First-principles data

At the r2SCAN+rVV10 level, CaAlC2 (P2_1/m) shows a mass per unit volume of 2.84 g/cc.